Computed values

- orthorhombic BiInO$_{3}$ (bismuth indate) in Pcca, holes: HSE06+SOC thermopower S with 1e+18 carriers/cm³ at 600 K 774 μV K⁻¹, thermopower S with 1e+19 carriers/cm³ at 600 K 575 μV K⁻¹, thermopower S with 1e+20 carriers/cm³ at 600 K 378 μV K⁻¹, thermopower S with 1e+21 carriers/cm³ at 600 K 185 μV K⁻¹